First-principles data

At the hybrid DFT (HSE06) level, Nb on Hf's site next to a vacancy of O in monoclinic HfO2 (P21/c) (charge -2, spin 1/2, on the O site with 4 Hf at a mean 2.20 Å, about C1 symmetry, nucleus: O with 2 Hf at 2.01 to 2.02 Å and 1 Nb at 2.08 Å, 2.08 Å from the atom with the most spin) shows an isotropic ¹⁷O hyperfine coupling a of -2.18 MHz, an axial ¹⁷O hyperfine coupling b (A∥ = a + 2b) of -5.51 MHz, a net spin on the atom (in its Voronoi cell) of 0.045 electrons and a net p spin on the atom (in its PAW sphere) of 0.015 electrons.